Simulation summary

With r²SCAN with semicore states, we obtain for an In atom (bonded to 6 O at 2.10 to 2.50 Å) in a-InGaZnO4 at a low density of 5.24 g/cm³ (defect-free, quenched sample 2) (remark: such values missed their lab check, which had only other elements; a learned potential made the glass) a ¹¹⁵In quadrupolar coupling constant C_Q of -257 MHz.